Calculated properties

- CaB₂O₃F₂ (space group P31m): PBEsol lowest optical phonon frequency at Γ (imaginary shown as negative) 134.1 cm-1, relative permittivity ε_r (electronic contribution, averaged over directions) 2.784, mean long-wavelength refractive index 1.669, extraordinary minus ordinary refractive index -0.016
- Mg2Mn2S3Se (space group R-3m): PET-OMat-S (machine-learned potential) (remark: not the ground state) lowest optical phonon frequency at Γ (imaginary shown as negative) 74.74 cm-1
- TiPt₂Al₅ (space group I4/mmm): PBEsol lowest optical phonon frequency at Γ (imaginary shown as negative) 78.97 cm-1
- IrMgIn₃ (space group Pm3̄m): PET-OMat-S (machine-learned potential) lowest optical phonon frequency at Γ (imaginary shown as negative) 41.10 cm-1
- C15Bi2O15W3 (space group P-1): rVV10 lowest optical phonon frequency at Γ (imaginary shown as negative) 16.21 cm-1
- In₃Ga₃Sb₂As₄ (space group P3m1): PBEsol lowest optical phonon frequency at Γ (imaginary shown as negative) 24.01 cm-1
- NiTa₃Nb₂Ru₆ (space group P4mm): SevenNet-l3i5 (machine-learned potential) lowest optical phonon frequency at Γ (imaginary shown as negative) -91.50 cm-1
- LiLuTe₂ (space group R3̄m): PBEsol lowest optical phonon frequency at Γ (imaginary shown as negative) 94.90 cm-1, relative permittivity ε_r (electronic contribution, averaged over directions) 9.136, mean long-wavelength refractive index 3.023, extraordinary minus ordinary refractive index -0.351
- layered LiCrO₂ (space group R3̄m), +0.8% uniaxial strain along [0001]: PBEsol (remark: not the ground state) lowest optical phonon frequency at Γ (imaginary shown as negative) 222.0 cm-1
- KTaN₂ (space group Fd3̄m): PET-MAD-S 1.6+D3(BJ) (machine-learned potential) lowest optical phonon frequency at Γ (imaginary shown as negative) -178.8 cm-1
- HgInPTe (space group R3m): SOGGA lowest optical phonon frequency at Γ (imaginary shown as negative) 26.38 cm-1
- ScNb₂Al₄ (space group I4/mmm): PET-OMat-S (machine-learned potential) lowest optical phonon frequency at Γ (imaginary shown as negative) 129.5 cm-1